DFT results

At the HSE06 hybrid DFT level, a Si dangling bond (backed by two Ge and one Si) with added Br near the interface of HfO2/SiO2 on Si0.75Ge0.25(001) strained to Si (0.6 Å inside Si0.75Ge0.25 from its lower (001) interface with SiO2 (interface 4)) (remark: one site in one model; shallow levels aren't counted; a lower structure may be missing) shows a charge state with the lowest formation energy at every Fermi level in the Si0.75Ge0.25 gap of 0.00 e.